Simulation summary

At the CCSD(T)//ωB97X-D3(BJ) level, the gas-phase silylation NbF5 + SiHCl3 → Nb(SiCl3)F4 + HF (remark: not checked against measurements) shows a molar reaction enthalpy ΔrH at T = 298 K of 159.1 kJ mol⁻¹. According to ωB97M-V//r2SCAN+rVV10, the etch step (*Si)3SiH + F2(g) → (*Si)3SiF + HF(g) (F2 replacing H) on Si(111) covered by 1 ML H (one per top Si atom) (1.15 nm² cell) (remark: r2SCAN+rVV10 missed its lab check on barriers; a lower path may exist; no saddle was found) has an overall activation energy with desorption included, taken as the largest climb from any state to a later one of 0.11 eV. According to PBEsol + Boltzmann transport with a constant mean free path, A15 Nb3Te (r2SCAN structure) (remark: the same calculation in r2SCAN missed its lab check) has an apparent charge-carrier density from the modulus of the mean Hall constant at 295 K of 2.32 ×10²² cm⁻³ and a μH(295 K) per nm of mean free path of 2.16 cm²/Vs. At the HSE06+rVV10 on r2SCAN+rVV10 geometries level, single Ir atom on suspended single-layer 1H-MoSe2 with one V_Se in the top face (remark: not checked against measurements; from below, a trap on the path costs more to leave) shows an energy barrier for penetration through the sheet from above, measured from the landing site of 3.21 eV and an Ea for penetration of the sheet from below, from the landing site of 0.42 eV. According to ωB97M-V//ωB97X-D3(BJ), the gas-phase dissociative ionization e⁻ + MeC≡CMe → CH3CCCH2⁺ + H + 2 e⁻ (parent molecule: 2-butyne) has a thermodynamic energy threshold E_thr at 0 K of 11.62 eV. According to transition-state theory on optB88-vdW//r2SCAN+rVV10 (no better than guessing on published processes), the initial uptake of HfCl4 after the inhibitor benzenethiol (100 Pa; a full layer wherever it stays) on bare W(110) vs. amorphous Si3N4 (4.3 nm⁻² NH2, 4.3 nm⁻² NH) (precursor at 10 Pa) (remark: r2SCAN+rVV10 missed its lab check on sticking probabilities; first steps on ideal surfaces, not a film's selectivity; one patch of a glass that a learned potential made; the limits are for a further step that takes 1 s or no time; the slab has a lower form; this approach missed its lab check on selectivity; uptake on Si3N4 may be too high; uptake on W(110) may be too high) has a lower bound on the base-10 logarithm of the uptake rate on W(110) relative to Si3N4 at 150 °C of -6.9, a lower bound on the base-10 logarithm of the uptake rate on W(110) relative to Si3N4 at 250 °C of -9.0, a lower bound on the base-10 logarithm of the uptake rate on W(110) relative to Si3N4 at 350 °C of 4.8, an upper bound on log10 of the uptake-rate ratio, W(110) to Si3N4, at 150 °C of 0.0, an upper bound on log10 of the uptake-rate ratio, W(110) to Si3N4, at 250 °C of 0.0 and an upper bound on log10 of the uptake-rate ratio, W(110) to Si3N4, at 350 °C of 15.2. At the RPBE level, the La vacancy on Si-terminated ThSi2-type LaSi2(112) (ideal cut, lowest-energy termination) (remark: the same calculation in r2SCAN missed its lab check on pure metals' adatoms; a lower path may exist; this ideal face wouldn't be stable in equilibrium) shows an activation energy for migration across [-110] of 1.71 eV and a sum of formation and migration energies for diffusion across [-110], stoichiometric composition at 300 °C of 2.11 eV. According to harmonic transition-state theory on RPBE//rev-vdW-DF2, the reaction CNH2* → NH2* + C* on Hf/N-terminated HfN(100) (remark: the program warned about an electronic state) has a log10 kf(200 °C) in s⁻¹ of 8.9, a log10 kf(300 °C) in s⁻¹ of 9.7, a log10 kf(400 °C) in s⁻¹ of 10.2 and a log10 of the reverse rate coefficient in s⁻¹ per surface site at 300 °C, for unit coverages of the reacting species of 0.8. According to r2SCAN meta-GGA, the Σ15 (5-12)[11-2] symmetric tilt grain boundary in CsCl-type IrAl (remark: not checked against measurements) has a work of separation of the interface of 3.55 J m⁻². According to HSE06 ΔSCF on r2SCAN+rVV10 geometries, an N atom (bonded to 2 C and Hf, and to Hf of the surface; one of 2 alike) of intact adsorbed Hf(NMe2)4 on OH-terminated m-HfO2(-111) (terminal OH: 2.3 nm⁻², bridging OH: 2.3 nm⁻²) (coverage 0.76 per nm²) (remark: not checked against measurements; at best metastable, as a reacted form is lower) has a N 1s binding energy shift relative to N bonded to 2 C and one Hf in gas-phase TDMAH of -0.16 eV. At the PBE0-D3(BJ)//ωB97X-D3(BJ) level, the gas-phase dissociation RhH(PF3) → RhH + PF3 (remark: not checked against measurements) shows a dissociation energy at 0 K of 2.03 eV. According to scalar-relativistic Hartree-Fock, an isolated pair of neutral Al and V atoms (lowest electronic state found, head-on collision, by centre-of-mass energy) (remark: not checked against measurements) has a distance of closest approach at 1000 eV of 0.4307 Å and a distance of closest approach at 3000 eV of 0.279 Å. At the PBE0-D3(BJ)//ωB97X-D3(BJ) level, the gas-phase ion-pair formation e⁻ + NsBu2 → CH3CH2CH(CH3)N⁺ (rearranged) + CH3CHCH2CH3⁻ + e⁻ (parent molecule: di-sec-butylaminyl radical) (remark: not checked against measurements) shows a thermodynamic energy threshold E_thr at 0 K of 9.48 eV. According to optB88-vdW//rev-vdW-DF2, the reaction AlH(Me-amd)* → Al(Me-amd)* + H* on Al/Co-terminated CoAl(110) (Me-amd: N,N'-dimethylacetamidinate) (remark: the same calculation in rev-vdW-DF2 missed its lab check) has an activation energy from the adsorbed reactant of 0.07 eV. At the ωB97X-D3(BJ) level, gaseous W(OMe)4⁺ (doublet, cation of: tetramethoxotungsten) shows a vibrational zero-point energy of 4.592 eV. According to r2SCAN meta-GGA, a Cl-on-C substitution neighboring a N interstitial defect (Cl_C–N_i) in 4H-silicon carbide (4H polytype, charge -1, Cs symmetry) (remark: further local modes may be missing) has a shortest N–Si bond length at the defect of 1.758 Å and a total magnetic moment (spin contribution) of 1 μ_B.